Simulation summary

Task: estimate the r2SCAN+rVV10 result for rocksalt CeSb(100) (top layer CeSb, then CeSb).
Answer: m_loc of the uppermost Ce sites 1.03 μ_B

Task: estimate the HSE result for Cu3Ga2(SeO3)6(010) [P21/c] (top layer Cu (out of CuGa2), then 3 O (out of 4 O), SeO, Cu, SeO (out of Se2O), 2 O, a half-occupied layer of O and Se2O, from the bulk band edges).
Answer: EA 4.16 eV

Task: estimate the HSE result for zinc-site praseodymium in ordered Mg0.5Zn0.5Se [Pmn21] (remark: 4f levels left out).
Answer: ε(+1/0) − Ev 2.97 eV and Ec − ε(+1/0) 0.04 eV

Q: What does HSE give for AgRh(SO4)2(110) [C2/m] (top layer a half-occupied layer of O, then S, a half-occupied layer of O and 2 O, from the bulk band edges)?
A: The E_vac − E_VBM is 9.75 eV.

Task: estimate the r2SCAN+U result for VP2O7(001) [P21] (top layer O (out of PO2), then PO (out of PO2) and O).
Answer: m_loc of the uppermost V sites 0.80 μ_B

Q: What does RPA+ on HSE06's orbitals give for a Schottky pair in KBr (rock-salt)?
A: The formation energy for well-separated, fully charged defects is 2.36 eV.

Task: estimate the DD-RSH-CAM result for calcium-site lithium in Ca6GaN5 [P63/mcm].
Answer: ε(0/-1) − Ev 1.11 eV and Ec − ε(0/-1) 0.99 eV

Q: What does r2SCAN+rVV10 give for Bi3InS6(130) [Cmc21] (top layer S, then BiS)?
A: The outward relaxation of surface S atoms relative to the slab center is 0.14 Å.

Q: What does r2SCAN+rVV10 with HSE06 band edges give for tin-site vanadium in Ag2CdSnSe3S [Cm] (under the most favorable growth conditions for the defect)?
A: The E_f(q = +1, EF = E_VBM) is 1.10 eV, the E_f(q = 0, EF = E_VBM) is 1.38 eV and the E_f(q = -1, EF = E_VBM) is 2.30 eV.

Task: estimate the HSE result for CsLuCdTe3(010) [Cmcm] (top layer a half-occupied layer of Cs, then 2 Te, from the bulk band edges).
Answer: E_vac − E_VBM 2.91 eV

Q: What does r²SCAN give for a self-trapped hole (STH) in K2TeO3 [P-3]?
A: The self-trapping energy EST is 0.63 eV, the level position above the VBM is 1.72 eV, the lattice distortion energy is 1.09 eV and the hopping barrier is 0.20 eV.

Task: estimate the r2SCAN with HSE06 band edges result for the titanium self-interstitial in anatase TiO2 [I41/amd] (remark: further charges may be stable).
Answer: full width at half maximum of the emission band at 300 K for hole capture at charge +3 0.64 eV